Computed values

Q: What does DFT-r2SCAN give for Co5AgCu [No. 107] (remark: doubtful: it includes the strain energy of another functional's geometry)?
A: The ΔE_f is 0.19 eV/atom.

Q: What does DFT (LDA) give for Sr4Ti4O11 [No. 38] (remark: doubtful: it includes the strain energy of another functional's geometry)?
A: The ΔE_f is -3.39 eV/atom.